## diamond-cubic Ge [Fd3̄m], defect pair of substitutional As and O in an interstitial position, at the measured lattice, charge +1, atom: O with 2 Ge at 1.78 to 1.80 Å, part of the defect
r2SCAN results
O Bader charge q (ground state): -1.21 e

## hydroxylated α-Al₂O₃(0001) slab carrying 15.3 bridging OH groups per square nanometer of surface, surface O atom (bonded to 2 Al, and to Si of the adsorbate; accepting an H bond from O; 0.2 Å above the adsorbate-free surface's top heavy atom) beside the adsorbed product of the step O-H* + SiPh(OMe)3 → O-SiPh(OMe)2* + MeOH, coverage 0.73 per nm²
r2SCAN on r2SCAN+rVV10 geometries results
remark: the product may have lower forms
ground-state QTAIM charge of O: -1.63 e
Bader charge on O in the core-hole state, including the charge of the hole: -0.93 e

## fluorinated (111)-oriented bixbyite In₂O₃ surface with 3.4 μ-F per nm², surface O atom (bonded to 3 In; 0.6 Å below the surface's top heavy atom; one of 9 alike)
r2SCAN on r2SCAN+rVV10 geometries results
ground-state QTAIM charge of O: -1.22 e
Bader charge on O in the core-hole state, including the charge of the hole: -0.78 e
max–min spread in initial-state O 1s chemical shifts among like atoms: 0.11 eV

## monoclinic ZrO2 [P21/c], As on Zr's site, charge -1, atom: O with 3 Zr at 2.09 to 2.15 Å and 1 As at 2.64 Å, 2.6 Å from the defect
r2SCAN results
O Bader charge q (ground state): -1.30 e
O Bader charge variation ΔQ with respect to the perfect lattice: 0.06 e

## pristine am-InGaZnO₄ surface, surface O atom (bonded to 3 Ga; 2.8 Å below the surface's top heavy atom)
r2SCAN on r2SCAN+rVV10 geometries results
remark: one small patch, and a learned potential made the glass
ground-state QTAIM charge of O: -1.31 e
Bader charge on O in the core-hole state, including the charge of the hole: -0.80 e

## α-cristobalite SiO₂(101) surface with 4.9 single silanol groups per nm², surface O atom (bonded to Si, and to Al of the adsorbate; 0.3 Å below the adsorbate-free surface's top heavy atom) beside the adsorbed product of the step O-H* + AlMe2(OiPr) → O-AlMe(OiPr)* + CH4, coverage 0.61 per nm²
r2SCAN on r2SCAN+rVV10 geometries results
remark: the product may have lower forms
ground-state QTAIM charge of O: -1.62 e
Bader charge on O in the core-hole state, including the charge of the hole: -0.89 e

## α-quartz GeO2 [P3121], vacancy of Ge, charge -2
r2SCAN results
O Bader charge (one atom, 4.2 Å from the defect center): -1.23 e
average net Bader charge of 2 oxygen atoms at a distance of 4.5 Å from the defect centre: -1.27 e
O Bader charge (one atom, 5.9 Å from the defect center): -1.25 e
O Bader charge (one atom, 6.0 Å from the defect center): -1.26 e

## monoclinic HfO2(010) between W(110) electrodes, O atom (bonded to 3 Hf at 2.09 to 2.27 Å and 1 W at 2.15 Å; 2.1 Å into the monoclinic HfO2(010) from the electrode's outer plane) in a stack
r2SCAN results
remark: one small model of the interface
ground-state QTAIM charge of O: -1.37 e
screening charge (electrons gained) on the core-hole atom in bands within roughly 1 eV of EF: -0.01